reaction SiH$_2$I$_2$* → SiH$_2$I* + I* on Si-terminated tetragonal MoSi$_2$(112) precovered with 9.7 CO per nm², surface cell area 1.24 nm² by harmonic transition-state theory on RPBE//rev-vdW-DF2 (remark: the surface itself rearranges; the layer rearranges into a lower form than its reference; an adsorbed state may be short-lived; the layer has a lower arrangement that the search missed; the barrier may be too high, as the path starts above the reactants' lowest state; counts from the reactant's rearranged layer; the top may be too high, as its layer is in a higher form than the reactant's; may include a further rebuilding of the surface; the reactant is unbound in this method, so this means little) => log10 of the rate constant of the forward reaction in s⁻¹ at 200 °C -14.5, log10 of the rate constant of the forward reaction in s⁻¹ at 300 °C -9.9, log10 of the rate constant of the forward reaction in s⁻¹ at 400 °C -6.6